Calculated properties

melt-quenched amorphous InGaZnO4 (quench rate 3 K/ps), Ga atom (bonded to 4 O; 2.68 Å from the defect) at interstitial H (charge +1; as a hydroxyl; nearest metals Zn at 2.4 Å, Zn at 2.5 Å, In at 2.7 Å, Ga at 2.7 Å and Zn at 2.8 Å); LAK on r2SCAN geometries (remark: such values missed their lab check; a learned potential made the glass; includes a lasting rearrangement of the glass); NQCC C_Q for Ga-71 25.3 MHz